We ran PBEsol on Pd2AuNiSn4 intermetallic (space group P-3m1, No. 164) (remark: without LO-TO splitting) and found that its highest-frequency Γ mode without LO–TO splitting is 240 cm^-1.